interfacial Ti at coincident Rh(111)/w-AlN(0001̄) (N-terminated), most stable site, one solute atom per 0.75 nm², matched at 4:3 surface cells, rotated by 30°, AlN strained by -0.1% and -0.1% by r²SCAN (remark: an idealized interface, with no sites tried inside the AlN) → shortest Ti-N distance from the solute 2.26 Å, shortest Ti-Rh distance from the solute 2.58 Å, shortest Ti-Al distance from the solute 2.81 Å, Bader charge of the Ti solute 1.68 e, Voronoi volume of the Ti solute 12.9 Å³